Computed values

Bi4Cd3Ba2 (#64)
functional: r²SCAN+rVV10
volume: 31.5 Å³/atom

Zn3Ti3N (#227)
functional: DFT-r2SCAN
volume: 13.2 Å³/atom